First-principles data

Compound  System  Method  Remark  ⁹¹Zr Fermi contact term A_iso [MHz]
monoclinic zirconium(IV) oxide  interstitial N atom, charge -2, spin 1/2, about C1 symmetry, nucleus: Zr with 7 O at 2.10 to 2.44 Å and 1 N at 2.17 Å, 2.17 Å from the atom with the most spin  hybrid DFT (HSE06)  this charge is never the stable one; the isotropic part is numerically unsure by about 3 MHz; the isotropic part lacks core polarization  7.21